| formula | system | functional | remark | Pd 3d5/2 core-level binding energy relative to E$_F$ (calibrated against one experimental peak) [eV] | ΔBE(Pd 3d5/2) vs. the substrate peak [eV] |
|---|---|---|---|---|---|
| adsorbate-free Pd (111) facet | surface Pd atom (bonded to H and 9 Pd; level with the adsorbate-free surface's top heavy atom; one of 4 alike) beside reacted H2 (split into 2 × H (on Pd)), surface coverage 0.95 nm⁻² | PBEsol ΔSCF on r2SCAN+rVV10 geometries | other products may be lower | 335.00 | -0.08 |